{"formula": "tetragonal LuSnO", "sg": "P4/nmm", "xc": "PBEsol", "formation enthalpy [eV/atom]": -2.2}
{"formula": "TaAu5", "sg": "P4/mmm", "xc": "OFR2", "formation enthalpy [eV/atom]": -0.1}
{"formula": "monoclinic Sc4ZrSe", "sg": "C2/c", "xc": "MACE-MPA-0 (machine-learned potential)", "formation enthalpy [eV/atom]": -0.4}
{"formula": "cubic Mo2AuSe4", "sg": "Fd-3m", "xc": "r2SCAN", "remark": "not the ground state", "formation enthalpy [eV/atom]": -0.3}
{"formula": "monoclinic Ca2HgO2I2", "sg": "C2/m", "xc": "r2SCAN", "formation enthalpy [eV/atom]": -2.0}
{"formula": "SbGaS3", "sg": "R3m", "xc": "r2SCAN+D3(BJ)", "formation enthalpy [eV/atom]": -0.5}
{"formula": "orthorhombic TaGeW2Si2", "sg": "Amm2", "xc": "PBEsol", "formation enthalpy [eV/atom]": 0.1}
{"formula": "triclinic Cu2ZnSiSSe3", "sg": "P1", "xc": "PBEsol", "formation enthalpy [eV/atom]": -0.4}
{"formula": "Ta2CrWN2", "sg": "P21/m", "xc": "r2SCAN", "formation enthalpy [eV/atom]": -0.8}
{"formula": "monoclinic TaNb4MoC3", "sg": "Cm", "xc": "PBEsol", "formation enthalpy [eV/atom]": -0.5}
{"formula": "orthorhombic Cs2Li2HfS4", "sg": "C222", "xc": "PET-MAD-S 1.6 (machine-learned potential)", "formation enthalpy [eV/atom]": -1.7}
{"formula": "Na3BrI2", "sg": "Imm2", "xc": "MS-PBEl", "formation enthalpy [eV/atom]": -1.4}
{"formula": "cubic Ti4CuTe8", "sg": "F-43m", "xc": "PBEsol", "formation enthalpy [eV/atom]": -0.6}
{"formula": "triclinic Sc4AsTeSe3", "sg": "P1", "case": "P1 configuration", "xc": "PET-OMAD-S (machine-learned potential)", "formation enthalpy [eV/atom]": -1.5}
{"formula": "orthorhombic Rh3PtAl4", "sg": "Pmmm", "xc": "r2SCAN-L", "remark": "doubtful: it includes the strain energy of another functional's geometry", "formation enthalpy [eV/atom]": -1.0}
{"formula": "cubic Cs2RuI6", "sg": "Fm-3m", "xc": "r2SCAN", "formation enthalpy [eV/atom]": -1.0}